First-principles data

Formula & Symmetry & System & Method & Remark & Result \\
\hline
ZnO & P63mc & Al on Zn's site at the I2 stacking fault on (0001), charge +1 & HSE06 on r2SCAN geometries & not checked against measurements & dopant segregation energy at the site closest to the fault plane, taken from the side of the polar fault with the lower dopant energy, negative values meaning segregation is favored 0.129 eV; dopant segregation energy at the most favorable site near the fault, taken from the side of the polar fault with the lower dopant energy, negative values meaning segregation is favored -0.008 eV \\
isolated neutral Fe–In atom pair & - & for the lowest state found, signed by the polarity of the indium end & scalar-relativistic r2SCAN & - & μ(R = 2.2 Å) -0.56 D; μ(R = 2.4 Å) -0.48 D \\
amorphous SiOCN containing 11 atomic percent hydrogen (modeled as Si40O40N18C10H14) & - & reaction Si-N + HF → Si-F + H-N of one molecule with one Si-N bond, one site chosen for a low-lying TS, bond length 1.73 Å, attacked Si neighbors: 2 O + 1 N + 1 C, leaving N neighbors: 3 Si, angles to the bond: 107°, 135° & PBE0-D3(BJ) on r2SCAN+rVV10 geometries & not checked against measurements; the glass is a bond-switching model & energy of the pre-reaction complex relative to the gas-phase molecule and the bare glass -0.53 eV \\
hydroxylated (0001) surface of α-Al2O3 with a bridging OH coverage of 15.3 per nm² & - & ordered monolayer of the aminosilane C10H17NSi (O-H* + R-SiMe2(NMe2) → O-SiMe2R* + HNMe2, R = phenyl), molecules packed at 2.56 per nm², 2 to a cell & rev-vdW-DF2 & - & ⟨N_bonds⟩ (molecule–surface) 1 per molecule; mean molecule–substrate silicon–oxygen bond distance 1.67 Å \\
tetragonal (P42/nmc) ZrO2 with Nd on 6.25% of the cation sites and compensating vacancies on 1.56% of the O sites & - & stress-free, one quasi-random Zr30Nd2O63 cell & HSE06 & not checked against measurements; 4f levels left out & calculated energy band gap (counting any defect levels) 5.6 eV \\
amorphous phase of In-Ga-Zn-O with 1:3:6 cation stoichiometry & - & O atom (bonded to 2 Ga and 1 Zn; 2.97 Å from the defect) at interstitial H (charge -1; as H on metal; nearest metals Ga at 1.6 Å, Ga at 2.3 Å, Zn at 2.6 Å, Zn at 3.1 Å and Zn at 3.3 Å) & LAK on r2SCAN geometries & such values missed their lab check; a learned potential made the glass; usually not the lowest form at this charge & ¹⁷O QCC (C_Q) 4.54 MHz \\
initially bare Ge(100), with buckled dimers (p(2×2)), after adsorbing 1.6 HBr per nm² & - & 1.28 nm² cell & r2SCAN+rVV10 & from a provisional projection & average back-bond ICOHP to Ge before surface modification (bonds that stay intact, surface Ge that receives 1 added Br) -4.86 eV; post-modification mean ICOHP of surviving Ge-Ge back bonds at surface Ge bonded to 1 added Br -4.93 eV \\
cleavage of hydrogen from surface-bound CH2CHCH, with CHCHCH and H both staying adsorbed, on θ-CuAl2(001) terminated by aluminum & - & - & harmonic transition-state theory on rev-vdW-DF2 & this method missed its lab check on barriers & log10 of the forward rate constant in s⁻¹ at 200 °C 2.8; log10 of the forward rate constant in s⁻¹ at 300 °C 4.6; log10 of the forward rate constant in s⁻¹ at 400 °C 5.9; log10 of the site-normalized backward rate constant in s⁻¹ at unit coverages, 300 °C 6.0 \\
the gas-phase dissociative ionization e⁻ + AlMe(OtBu) → AlMe + OtBu⁺ (rearranged) + 2 e⁻ & - & - & B2GP-PLYP-D3(BJ)//ωB97X-D3(BJ) & not checked against measurements & 0 K thermochemical limit for the reaction 9.35 eV \\
SiBr3I* → SiBr2I* + Br* on the Si-terminated Mo3Si(110) surface & - & - & r2SCAN+rVV10//rev-vdW-DF2 & not checked against measurements & ΔE of reaction with adsorbates at infinite separation -1.55 eV \\
3C-SiC & F-43m & Pt on Si's site, charge +2, no free-carrier scattering, 1e20 defects/cm³ & r2SCAN + T-matrix and Boltzmann transport & this method missed its lab check on dopants that give free carriers; the defect's scattering is probably a little low & relative reduction in κph (300 K) 67 %; defect contribution to the thermal resistivity at room temperature 3.9 m K/kW \\
free-standing (001) slab of monoclinic (P21/c) ZrO2 with 8 cation layers & - & 27 Å² surface cell, 2 × (one O swapped for 2 F) on each of the top and bottom faces & r2SCAN+rVV10 & not checked against measurements & bond length averaged over cation layer 1 as counted from each of the two surfaces 2.094 Å; bond length averaged over cation layer 2 as counted from each of the two surfaces 2.147 Å; bond length averaged over cation layer 3 as counted from each of the two surfaces 2.144 Å; bond length averaged over cation layer 4 as counted from each of the two surfaces 2.144 Å \\
amorphous SiO2 with 4.1 OH per nm² & - & reaction O-[C5H13O2Si]* + MoF6 → O-MoF5* + [C5H13O2Si]F at a full inhibitor layer of trimethoxy(propyl)silane (bound by Si(nPr)(OMe)3 + H* → SiC5H13O2* + CH4O; 2.8 per nm²), less one molecule per cell,, 1.45 nm² cell & r2SCAN+rVV10 & not checked against measurements; one patch of a glass that a learned potential made; the separated products may be too high; the slab has a lower form & net reaction energy with reactants and products at infinite separation 0.00 eV \\
the gas-phase dissociative ionization e⁻ + NO2 → NO + O⁺ + 2 e⁻ & - & - & r2SCAN-D4//ωB97X-D3(BJ) & not checked against measurements & 0 K thermochemical limit for the reaction 17.30 eV \\
an extra Ru atom in amorphous ZrO2 & - & charge 0, mean over cells & PBEsol on r2SCAN geometries & not checked against measurements; a learned potential made the glass; an electronic state is unsure & diffusion barrier for 10 Å of travel starting at the global-minimum site 2.40 eV \\
Ag_3 cluster on the clean distorted cubic TaN(100) surface & - & energetically preferred flat adsorption geometry & PBEsol & a soft, vacancy-free slab, unlike the real crystal & min. d(Ag–Ag), intracluster 2.72 Å; closest contact with a surface N atom 2.61 Å; overall charge state of the cluster from Bader charge analysis -0.62 e; cluster net spin magnetic moment from Hirshfeld analysis 0.0 Bohr magnetons; E_adh (vs. isolated cluster at its as-adsorbed geometry, positive if bound) 3.76 eV \\
cleavage of the Si–N bond of the silicon nitride cluster model SiF3-NHSiH3 by H3PO4 in aqueous solution & - & plus 3 explicit H2O, etchant conc. 1 M, proceeding associatively & LC-ωPBE-D3(BJ)/SMD//B3LYP-D4 & this method missed its lab check & Gibbs free energy of the reactant complex relative to the separated reactants at 25 °C 25.6 kJ/mol; Gibbs free energy of the first transition state (Si-O bond formation) relative to the separated reactants at 25 °C 32.9 kJ/mol; Gibbs free energy at 25 °C of adduct intermediate Int1 referenced to the infinitely separated reactants 9.5 kJ/mol; TS2 free energy referenced to the free reactants (H-transfer step, T = 25 °C) 16.2 kJ/mol; Gibbs free energy of the second intermediate (adduct) relative to the separated reactants at 25 °C -16.9 kJ/mol; free energy of the Si–O bond-forming transition state TS3 relative to the isolated reactants at 25 °C 4.6 kJ/mol \\
thermal ALD of Al3Sc on Al/Sc-terminated Al3Sc(111) from Sc(MeCp)3, then Al(CH3CH(CH2)CH3)3 & - & doses: 10 Pa for 2 s then 100 Pa for 10 s, with 5 s purges & a mean-field microkinetic model on r2SCAN+rVV10//rev-vdW-DF2 (worse than guessing on published processes) & this model missed its lab check; growth from the precursor alone may be false; the precursor already loosens a ligand as it lands; the model has no sink for the precursor's carbon, so any that stays limits growth; no growth of Al3Sc, with solid Al4C3 favoured; that may be false, as this functional puts deposition too far uphill & net growth per cycle (GPC) of Al at 100 °C 0.00 atoms/nm²; net growth per cycle (GPC) of Sc at 100 °C 0.00 atoms/nm² \\
beta-silicon nitride & - & point defect Cr_Si, N↑ − N↓ equivalent to 1 μB at q = +1 and 2 μB at q = 0 & r2SCAN & such values missed their lab check & effective phonon energy ħΩ in charge state +1, along the +1/0 configuration coordinate 70 meV; E_rel (q = 0, from the q = +1 geometry) 0.61 eV; Huang–Rhys S of the final charge state 0 after a vertical transition at the geometry of charge state +1 7.1; effective phonon energy ħΩ in charge state 0, along the +1/0 configuration coordinate 73 meV; PL FWHM (0 K, electron capture, initial charge +1) 0.57 eV \\
aqueous species Cu(C2H3O2)2⁻ & - & linear, singlet, ligand bound by 2 carboxyl O; ligand, in any protonation state: acetate & ωB97M-V/SMD//B3LYP-D4 with 12 explicit outer waters & - & sum of IAO charges on the outer-shell water molecules -0.37 e \\
one Bi atom on free-standing monolayer 1H-WSe2 with a vacancy of one W and all its six Se neighbours & - & where it lands & r2SCAN+rVV10 & this method missed its lab check & absolute out-of-plane displacement from the sheet mid-plane 0.00 Å \\
tetragonal perovskite BTO & - & point defect Cu_Ti & DD-RSH-CAM & the perfect host is probably unstable at 0 K; less sure for a partly filled d or f shell; this method missed its lab check & (1−/2−) thermodynamic transition level above the valence band edge 1.06 eV; (1−/2−) thermodynamic transition level below the conduction band edge 3.29 eV \\
amorphous indium zinc oxide with an atomic In:Zn ratio of 1:2 & - & 11 non-hydroxyl O atoms (those within 4 Å of the defect) at interstitial H (charge +1; as a hydroxyl; nearest metals Zn at 2.4 Å, Zn at 2.6 Å, Zn at 2.6 Å, In at 2.7 Å and Zn at 2.8 Å) & r2SCAN & not checked against measurements; a learned potential made the glass; without the cell's charged background, about 0.2 eV higher per unit of positive charge & mean O 1s binding energy shift in the initial-state approximation, relative to the same atoms without the defect 0.12 eV \\
bare Pt(111) following chlorine adsorption, 5.0 × 10¹⁴ cm⁻² Cl added & - & reaction HCl(g) → Cl(surface) + 1/2 H2(g), periodic surface cell, 0.80 nm² in area & rev-vdW-DF2//r2SCAN+rVV10 & r2SCAN+rVV10 missed its lab check; r2SCAN+rVV10's magnetism here may be an artefact & mean differential reaction energy over the range from zero to this coverage -0.51 eV \\